{"compound": "Ba6Sr4Mg2Ga2OsTa2W3O30", "space_group": "Immm, No. 71", "method": "r²SCAN+U", "mass density [g/cm³]": 7.60, "formation energy ΔE_cp relative to the most competing phases [meV/atom]": 49}